Simulation summary

Ag2HgSiSTe3 in Cm
functional: hybrid DFT (HSE06)
lattice constant a: 9.156 Å
lattice constant b: 8.671 Å
lattice constant c: 7.447 Å
density: 5.974 g/cm³
mean distance to the nearest neighbour: 2.459 Å
β of the conventional cell: 126.1 °